{"formula": "aqueous-phase acid hydrolysis by H3O⁺ of the Si–O linkage in titanium silicate modeled as the cluster SiF3-OTi(OH)3", "case": "with 3 extra explicit water molecules and 1 M etchant, via an associative route", "xc": "ωB97M-V/SMD//B3LYP-D4", "remark": "this method missed its lab check; includes the metal's uptake of water; the metal may hold too few waters; forms with a further bridge, which can be much lower, were left out", "Gibbs energy of the product complex relative to the separated reactants (25 °C) [kJ/mol]": 2.8}
{"formula": "ordered GeSe0.25S0.75", "sg": "P-1, triclinic", "case": "Al_{Ge} defect, atomically ordered alloy, substitution at the 2i Wyckoff site, 3 neighbouring S atoms, average site–S distance 2.44 Å", "xc": "r²SCAN+rVV10", "distance from the Al atom to its nearest neighbour, S (charge +1) [Å]": 2.25, "displacement of the Al atom from the lattice site (charge +1) [Å]": 0.70, "distance from the Al atom to its nearest neighbour, S (charge 0) [Å]": 2.33, "displacement of the Al atom from the lattice site (charge 0) [Å]": 0.27, "distance from the Al atom to its nearest neighbour, S (charge -1) [Å]": 2.36, "displacement of the Al atom from the lattice site (charge -1) [Å]": 0.15}